Simulation summary

orthorhombic Ca₂Mg₂OF₆ (Pmmn) was studied in PBEsol, where its E_form equals -3.53 eV per atom. Within r2SCAN, monoclinic WMoO₄ (Cm) (remark: doubtful: it includes the strain energy of another functional's geometry) is found to have an E_form of -2.06 eV per atom. MgCd3O4 (Cmc21) was studied in MACE-MPA-0 (machine-learned potential), where its E_form equals -1.54 eV per atom. Within rev-vdW-DF2, a two-dimensional crystal of rhombohedral MoSn₂S₆ (R-3) (1 layer) is found to have an E_form of -0.46 eV per atom. CuPt-ordered InGaP₂ was studied in r2SCAN (remark: doubtful: it includes the strain energy of another functional's geometry), where its E_form equals -0.41 eV per atom. cubic Hf₄Ni₇Ge₆ (Im-3m) was studied in PBE, where its E_form equals -0.57 eV per atom. Within LDA, a two-dimensional crystal of rhombohedral LuTlAsCl (R3m) (1 layer) (remark: doubtful: it includes the strain energy of another functional's geometry) is found to have an E_form of -1.17 eV per atom. Within r2SCAN, trigonal SiH (P-3m1) (remark: doubtful: it includes the strain energy of another functional's geometry) is found to have an E_form of 0.04 eV per atom. Within LDA, orthorhombic Sn₃Ge₃Si₂ (Fmm2) is found to have an E_form of 0.08 eV per atom. InGaSbP (I212121) was studied in PBE (remark: doubtful: it includes the strain energy of another functional's geometry), where its E_form equals -0.19 eV per atom. Within MACE-MPA-0+D3(BJ) (machine-learned potential), tetragonal magnesium orthogermanate (I-42d) is found to have an E_form of -2.51 eV per atom. Within r2SCAN+rVV10, orthorhombic Pd₃Cu₃In₂ (Pmm2) (remark: doubtful: it includes the strain energy of another functional's geometry) is found to have an E_form of -0.31 eV per atom. hexagonal gallium(II) telluride (P6₃/mmc) was studied in SevenNet-l3i5 (machine-learned potential) (remark: doubtful: it includes the strain energy of another functional's geometry), where its E_form equals -0.35 eV per atom. As measured, GaTe (C2/m) has a formation enthalpy of -78.8 kJ/mol, or -0.40835 eV/atom (298 K, calorimetry). monoclinic MgCd₄ZnSe₃S₃ (Pm) was studied in MACE-MPA-0 (machine-learned potential), where its E_form equals -0.76 eV per atom. In2Ga3AlN6 (Cm) was studied in PBE, where its E_form equals -0.38 eV per atom. η-AuSn₄ (Ccce) was studied in optB88-vdW (remark: doubtful: it includes the strain energy of another functional's geometry), where its E_form equals -0.05 eV per atom. When AuSn4 (η, Aea2) is measured, the formation enthalpy is -38.7 kJ/mol (273 K). hexagonal InAu₂Bi (P-6m2) was studied in PBE (remark: doubtful: it includes the strain energy of another functional's geometry), where its E_form equals -0.15 eV per atom. Within BLYP, rhombohedral zinc germanium dinitride (R3m) (remark: doubtful: it includes the strain energy of another functional's geometry) is found to have an E_form of -0.05 eV per atom. Within r2SCAN, In3P2As (Cm) is found to have an E_form of -0.37 eV per atom. Within SevenNet-0+D3(BJ) (machine-learned potential), rhombohedral tungsten disulphide is found to have an E_form of -1.01 eV per atom. In the lab, WS2 (C7, P63/mmc) shows a formation enthalpy of -259.4 kJ/mol (298.15 K). Within r2SCAN+D4, a two-dimensional crystal of trigonal In₂GaS₄ (P3m1) (1 layer) (remark: doubtful: it includes the strain energy of another functional's geometry) is found to have an E_form of -0.66 eV per atom. Within r2SCAN, Fe3Pt2Ni3 (P-4m2) (remark: doubtful: it includes the strain energy of another functional's geometry) is found to have an E_form of -0.22 eV per atom. Within PBEsol, magnesia is found to have an E_form of -2.79 eV per atom. In the lab, it shows a formation enthalpy of -603 kJ/mol, or -3.12 eV/atom (from combustion enthalpy of the element). scheelite lanthanum orthoniobate was studied in LDA (remark: doubtful: it includes the strain energy of another functional's geometry), where its E_form equals -3.42 eV per atom. A sheet of BiSbSeTe2 (R3m) (1 layer) was studied in r2SCAN+rVV10 (remark: doubtful: it includes the strain energy of another functional's geometry), where its E_form equals -0.17 eV per atom. monoclinic SnSiGe₈C₂ (Cm) was studied in PBE+D3(BJ) (remark: doubtful: it includes the strain energy of another functional's geometry), where its E_form equals 0.34 eV per atom. Within r2SCAN+rVV10, rhombohedral ZnHgTe₂ (R3m) is found to have an E_form of -0.32 eV per atom. Within PBE+D3(BJ), Mo4S2Se5Te (P3m1) is found to have an E_form of -0.70 eV per atom. Within LDA, GaP (R-3m) (remark: doubtful: it includes the strain energy of another functional's geometry) is found to have an E_form of -0.26 eV per atom. Measurements on GaP (F-43m) find a formation enthalpy of -101 kJ/mol, or -0.523 eV/atom. Within PBEsol, Ca6As2I2ClBr3 (P-4m2) is found to have an E_form of -1.81 eV per atom. Within LDA, hexagonal HfWN₂ (P-6m2) is found to have an E_form of -1.27 eV per atom. Within r2SCAN, tetragonal Tl₂ScAlF₈ (I4/mmm) is found to have an E_form of -3.38 eV per atom.